## polar orthorhombic (Pca21) ZrO2 with Ba on 6.25% of the cation sites and compensating vacancies on 3.12% of the O sites, (111)-oriented film at -2% biaxial strain, single Zr30Ba2O62 special quasirandom structure
r²SCAN results
remark: not checked against measurements
orientationally averaged static dielectric constant, clamped cell: 26.7
εzz^S (static, z along the film normal): 29.9
mean high-frequency relative permittivity: 4.96
ε11^S (static, a = long axis): 22.2
εb at fixed strain (static): 25.1
static dielectric constant along the polar c axis at fixed strain: 32.9

## Hf0.5Zr0.5O2 in the tetragonal P42/nmc structure with La replacing 6.25% of the cations, charge-balanced by vacancies on 1.56% of the O sites, -2% biaxial strain relative to the polar phase's (111) plane, lowest-energy orientation for this phase, one Hf15Zr15La2O63 SQS cell
r²SCAN+rVV10 results
remark: this method missed its lab check; the tetragonal cell is distorted, and is tetragonal only on average
orientationally averaged static dielectric constant, clamped cell: 27.5
static relative permittivity perpendicular to the film plane, strain held fixed, 4-fold axis inclined about 55° to the normal: 26.5
smallest principal component of the clamped static dielectric tensor: 19.5
intermediate principal static dielectric constant (strain-clamped): 29.3
highest principal static k value at fixed strain: 33.6

## P21/c Hf0.5Zr0.5O2, -1% biaxial strain relative to the polar phase's (101) plane, lowest-energy orientation for this phase, one Hf16Zr16O64 SQS cell
PBEsol results
remark: not checked against measurements; the monoclinic phase is strongly distorted
orientationally averaged static dielectric constant, clamped cell: 37.7
static permittivity normal to the film (at fixed strain, with its long axis at about 45° to the film's normal, its twofold axis in the film's plane and the normal within its acute angle): 29.0
mean high-frequency relative permittivity: 5.11
smallest principal component of the clamped static dielectric tensor: 17.4
intermediate principal static dielectric constant (strain-clamped): 27.7
highest principal static k value at fixed strain: 68.0

## Zr-doped t-HfO2 (P42/nmc, 50% Zr on cation sites), fully relaxed, single Hf16Zr16O64 SQS
LDA results
remark: the same calculation in r2SCAN+rVV10 missed its lab check; functionals disagree widely
orientationally averaged static dielectric constant, clamped cell: 46.2
smallest principal component of the clamped static dielectric tensor: 19.1
intermediate principal static dielectric constant (strain-clamped): 58.9
highest principal static k value at fixed strain: 60.5

## cation-anion co-doped m-Hf0.5Zr0.5O2 (P21/c), V on 6.25% of cation sites, N on 3.12% of anion sites, fully relaxed, single Hf15Zr15V2O62N2 SQS
r²SCAN results
orientationally averaged static dielectric constant, clamped cell: 19.8
smallest principal component of the clamped static dielectric tensor: 16.9
intermediate principal static dielectric constant (strain-clamped): 21.1
highest principal static k value at fixed strain: 21.4

## ZrO2:Ce (Pca2₁, Ce on 6.25% of cation sites), (111)-oriented film at -1% biaxial strain, single Zr30Ce2O64 special quasirandom structure
r²SCAN+rVV10 results
remark: not checked against measurements
orientationally averaged static dielectric constant, clamped cell: 25.7
εzz^S (static, z along the film normal): 26.4
mean high-frequency relative permittivity: 5.19
ε11^S (static, a = long axis): 21.8
εb at fixed strain (static): 27.0
static dielectric constant along the polar c axis at fixed strain: 28.3

## perovskite CaTiO3 with 1 Mg_Ti and 2 Ta_Ti substitutions in 8 formula units, 0 K clamped monodomain response, lowest-energy atomic arrangement found, zero-stress geometry in P1, axes apc ≤ bpc ≤ cpc
LDA results
remark: the same calculation in r2SCAN+rVV10 missed its lab check; the cell is polar, so this may be a frozen ferroelectric's response; r2SCAN+rVV10 overestimates undoped CaTiO3's permittivity
orientationally averaged static dielectric constant: 116
static dielectric tensor component εaa: 133
static permittivity εb: 164
static permittivity parallel to the c axis: 52.4

## tungsten-doped tetragonal HfO2 (P42/nmc), 6.25% of cation sites occupied by W, with compensating vacancies on 3.12% of cation sites, fully relaxed, single Hf29W2O64 SQS
PBEsol results
remark: the same calculation in r2SCAN+rVV10 missed its lab check; the tetragonal cell is distorted, and is tetragonal only on average; the cell is held, and may deform if free
orientationally averaged static dielectric constant, clamped cell: 32.0
smallest principal component of the clamped static dielectric tensor: 22.1
intermediate principal static dielectric constant (strain-clamped): 32.0
highest principal static k value at fixed strain: 41.8

## polar orthorhombic (Pca21) ZrO2 with Gd on 6.25% of the cation sites and compensating vacancies on 1.56% of the O sites, (001)-oriented film at -3% biaxial strain, single Zr30Gd2O63 special quasirandom structure
r²SCAN+rVV10 results
remark: not checked against measurements
orientationally averaged static dielectric constant, clamped cell: 26.8
εzz^S (static, z along the film normal): 35.3
mean high-frequency relative permittivity: 5.00
ε11^S (static, a = long axis): 19.8
εb at fixed strain (static): 25.4
static dielectric constant along the polar c axis at fixed strain: 35.3

## (Sr, H) co-doped rutile TiO2 (1 Ti-site Sr and 2 interstitial H in 8 f.u.), most stable configuration found, fully relaxed cell, monoclinic Cm, parent rutile axes with a ≤ b, monodomain, constant strain, T = 0 K
r²SCAN+rVV10 with PBEsol's Born charges and ε∞ results
remark: this method missed its lab check; the rutile cell is partly reconstructed; functionals disagree on how polar it is; undoped rutile TiO2 comes out much too soft
orientationally averaged static dielectric constant: 41.5
static dielectric tensor component εaa: 42.8
static permittivity εb: 46.1
static permittivity parallel to the c axis: 35.5

## ZrO2 in the tetragonal P42/nmc structure with Sr replacing 3.12% of the cations, charge-balanced by vacancies on 1.56% of the O sites, +2% biaxial strain relative to the polar phase's (111) plane, lowest-energy orientation for this phase, one Zr31SrO63 SQS cell
PBEsol results
remark: the same calculation in r2SCAN+rVV10 missed its lab check; the tetragonal cell is distorted, and is tetragonal only on average
orientationally averaged static dielectric constant, clamped cell: 31.5
static relative permittivity perpendicular to the film plane, strain held fixed, 4-fold axis inclined about 55° to the normal: 28.4
smallest principal component of the clamped static dielectric tensor: 23.4
intermediate principal static dielectric constant (strain-clamped): 33.1
highest principal static k value at fixed strain: 38.0

## P21/c HfO2 co-doped with 12.5% Al and 6.25% Ce on the cation sublattice, charge-compensated by vacancies on 3.12% of O sites, fully relaxed, single Hf26Al4Ce2O62 SQS
PBEsol results
orientationally averaged static dielectric constant, clamped cell: 19.3
smallest principal component of the clamped static dielectric tensor: 16.7
intermediate principal static dielectric constant (strain-clamped): 19.4
highest principal static k value at fixed strain: 22.0